First-principles data

Task: estimate the HSE06, on the structure from r2SCANh, of the electrons alone, at long wavelengths result for Sm₃AuO₆ (space group P1̄, triclinic).
Answer: refractive index in HSE06 2.096 and birefringence in HSE06 0.268